Computed values

| compound | symmetry | system | method | remark | result |
|---|---|---|---|---|---|
| Hf₃RhCu₂Al₃ | P31m, no. 157 | Fe dopant on a Rh site, 1 of 6 replaced | HSE06 | - | density of states within about 0.4 eV of the Fermi energy 0.476 states/eV per atom |
| Li₂RuSnO₆ | Pnn2, no. 34 | - | vdW-DF | - | density of states within about 0.4 eV of the Fermi energy 0.361 states/eV per atom; spin polarization around the Fermi energy 40.19 % |
| In₄Al₂N₃P₃ | Cm, no. 8 | S dopant on a P site (next to 2 Al and 2 In), 1 of 9 replaced | optPBE-vdW | - | density of states within about 0.4 eV of the Fermi energy 0.081 states/eV per atom |
| Zr5NiSb3 | P63/mcm | - | r2SCAN+rVV10 | - | density of states within about 0.4 eV of the Fermi energy 0.618 states/eV per atom |
| Y2ScZr3N6 | C2/m | - | HSE06 | - | density of states within about 0.4 eV of the Fermi energy 0.217 states/eV per atom |
| Ba₃Sn₂BiO₉ | P-3m1, no. 164 | neutral Sn vacancy, calculated in a cell of 30 atoms | r2SCAN+SOC | doubtful: a missing or small moment may come from starting with too little spin, or none | density of states within about 0.4 eV of the Fermi energy 0.534 states/eV per atom |
| Zr₂TiSe₆ | P-3m1, no. 164 | vanadium dopant on a Zr site, 1 of 8 replaced | rVV10 | doubtful: the moment doesn't fit the electron count, so bands are partly filled on this k-mesh | density of states within about 0.4 eV of the Fermi energy 0.352 states/eV per atom; spin polarization around the Fermi energy 24.81 %; net spin magnetisation per cell 1.213 μ_B; largest local magnetic moment (spin contribution) 1.325 μ_B |
| BeCdSn₄Zn₂Te₈ | P-1, no. 2 | - | r2SCAN | - | density of states within about 0.4 eV of the Fermi energy 0.254 states/eV per atom |
| Ba₂Zn₃In₂ | C2/m, no. 12 | neutral Zn self-interstitial, calculated in a cell of 28 atoms | HSE06 | - | density of states within about 0.4 eV of the Fermi energy 0.545 states/eV per atom |
| SnTe₂ | Pa-3, no. 205 | Sb dopant on a Te site, 1 of 16 replaced | HSE06 | doubtful: the average over energy may be far from the value at the Fermi level itself, and can even change the other way | density of states within about 0.4 eV of the Fermi energy 0.177 states/eV per atom |
| HfTa₃V₈ | P3m1, no. 156 | neutral vanadium on the Ta site (next to 1 Hf, 3 Ta and 12 V), calculated in a cell of 36 atoms | r2SCAN+SOC | - | density of states within about 0.4 eV of the Fermi energy 1.197 states/eV per atom |
| Ti₅Mo₂C₇ | R-3m, no. 166 | - | PBEsol | - | density of states within about 0.4 eV of the Fermi energy 0.286 states/eV per atom |
| D022 TaPd₃ | I4/mmm, no. 139 | Cd dopant on a Pd site (site 2 of 2), 1 of 27 replaced | r2SCAN+D3(BJ)+SOC | - | density of states within about 0.4 eV of the Fermi energy 0.389 states/eV per atom |
| Ti₅MnIr₆ | Immm, no. 71 | - | PBEsol | - | density of states within about 0.4 eV of the Fermi energy 0.602 states/eV per atom; spin polarization around the Fermi energy -5.77 %; largest local magnetic moment (spin contribution) 2.114 μ_B |
| Zr2VNi3 | R-3m | neutral Zr vacancy, 24-atom cell | PBEsol | - | density of states within about 0.4 eV of the Fermi energy 1.223 states/eV per atom; spin polarization around the Fermi energy 1.16 %; net spin magnetisation per cell 0.854 μ_B; largest local magnetic moment (spin contribution) 0.140 μ_B |
| La6Bi2AsTe3 | P-1 | neutral La vacancy (next to 1 As, 2 Bi and 3 Te), 36-atom cell | PBEsol | - | density of states within about 0.4 eV of the Fermi energy 0.397 states/eV per atom |
| WRh₃ | P6₃/mmc, no. 194 | Sr dopant on a Rh site, Sr doping level: 5.56% | r2SCAN+SOC | - | density of states within about 0.4 eV of the Fermi energy 0.741 states/eV per atom |
| Ru6CoAg | P4/mmm | - | LDA | - | density of states within about 0.4 eV of the Fermi energy 1.328 states/eV per atom |
| WRuB4 | P-6m2 | Hf substituting for W, 1 in 4 | r2SCAN | - | density of states within about 0.4 eV of the Fermi energy 0.317 states/eV per atom |
| MgSc₄In₃ | Pmma, no. 51 | Ta dopant on a Sc site (site 2 of 2), 1 of 16 replaced | r2SCAN+SOC | - | density of states within about 0.4 eV of the Fermi energy 0.740 states/eV per atom |
| La₃Al₂O₇ | I4/mmm, no. 139 | - | r2SCAN | - | density of states within about 0.4 eV of the Fermi energy 0.182 states/eV per atom |
| MnFe₅Co₆ | Immm, no. 71 | - | HSE06 | - | density of states within about 0.4 eV of the Fermi energy 0.123 states/eV per atom; spin polarization around the Fermi energy 86.10 %; largest local magnetic moment (spin contribution) 3.669 μ_B |
| Be₁₂Nb | I4/mmm, no. 139 | neutral Be on the Nb site, calculated in a cell of 52 atoms | r2SCAN+D3(BJ)+SOC | - | density of states within about 0.4 eV of the Fermi energy 0.161 states/eV per atom |
| TiNbWRu | Pmmm, no. 47 | - | HSEsol | - | density of states within about 0.4 eV of the Fermi energy 0.492 states/eV per atom |
| CoPt₂Ni | Cm, no. 8 | - | PBEsol | doubtful: it relaxed to a cell whose proportions differ from the given one's by over 8% | density of states within about 0.4 eV of the Fermi energy 1.287 states/eV per atom; spin polarization around the Fermi energy -44.29 %; largest local magnetic moment (spin contribution) 1.924 μ_B |
| Chevrel-phase Mo₆AgSe₈ | - | - | GFN1-xTB (tight binding) | - | density of states within about 0.4 eV of the Fermi energy 1.089 states/eV per atom |
| Ti₂FeIr₂PdZnGa | I2₁2₁2₁, no. 24 | - | r2SCAN | - | density of states within about 0.4 eV of the Fermi energy 0.383 states/eV per atom; spin polarization around the Fermi energy -3.10 %; largest local magnetic moment (spin contribution) 1.329 μ_B; mixing enthalpy with respect to P-4m2 Ti₂FeIr₂PdZn₂ and P-4m2 Ti₂FeIr₂PdGa₂ -19.14 meV per atom |
| WSn₃S₅Se₃ | Cm, no. 8 | - | r2SCAN | - | density of states within about 0.4 eV of the Fermi energy 0.388 states/eV per atom |
| orthorhombic PtSi | - | Mo dopant on a Pt site, 1 of 16 replaced | r2SCAN+SOC | - | density of states within about 0.4 eV of the Fermi energy 0.243 states/eV per atom |
| Hf₂Au₂In | P4₂/mnm, no. 136 | Pb dopant on an In site, 1 of 8 replaced | HISS | - | density of states within about 0.4 eV of the Fermi energy 0.406 states/eV per atom |
| Ga₄N₃As | Pmn2₁, no. 31 | - | r2SCAN | doubtful | density of states within about 0.4 eV of the Fermi energy 0.082 states/eV per atom |
| PdCu2In | P4/mmm | neutral Pd-on-In antisite, 32-atom cell | HSE06 | - | density of states within about 0.4 eV of the Fermi energy 0.268 states/eV per atom |